{"compound": "AgBiZrS₄", "space_group": "No. 74", "system": "electron carriers", "method": "r2SCAN with spin–orbit coupling", "remark": "The undoped crystal's own electrons and holes change the coefficient by 10 μV/K or more up to 10¹⁸ per cm³ at 900 K, and the second set's often at heavier doping and lower temperature too. Those values hang on the gap, and on giving electrons and holes the same relaxation time. r2SCAN usually makes a gap too narrow. HSE06 gives these bands a gap of 1.32 eV", "S at carrier concentration 1e+18 cm⁻³ and T = 600 K [μV/K]": -552, "S at carrier concentration 1e+19 cm⁻³ and T = 600 K [μV/K]": -357, "S at carrier concentration 1e+20 cm⁻³ and T = 600 K [μV/K]": -184, "S at carrier concentration 1e+21 cm⁻³ and T = 600 K [μV/K]": -48}
{"compound": "tungsten aluminium boride MAB phase", "system": "electron carriers", "method": "HSE06 with spin–orbit coupling", "highest power factor normalised by the relaxation time at 300 K [×10¹⁰ W/(m K² s)]": 6.4, "highest power factor normalised by the relaxation time at 600 K [×10¹⁰ W/(m K² s)]": 16, "highest power factor normalised by the relaxation time at 900 K [×10¹⁰ W/(m K² s)]": 21}
{"compound": "K₂PtS₂", "space_group": "No. 71", "system": "evaluated at temperature T = 300 K", "method": "DFT-r2SCAN", "cutoff frequency for 50% of the phonon heat transport in 100 nm grains [cm-1]": 74, "cutoff frequency for 90% of the phonon heat transport in 100 nm grains [cm-1]": 143}
{"compound": "Ca₂Zr₇O₁₆", "space_group": "No. 148", "method": "DFT-r2SCAN", "mean linear thermal expansivity at 100 K [ppm/°C]": 3.6, "mean linear thermal expansivity at 200 K [ppm/°C]": 6.7, "mean linear thermal expansivity at 300 K [ppm/°C]": 8.1, "mean linear thermal expansivity at 400 K [ppm/°C]": 8.8, "mean linear thermal expansivity at 500 K [ppm/°C]": 9.2, "mean linear thermal expansivity at 700 K [ppm/°C]": 9.6}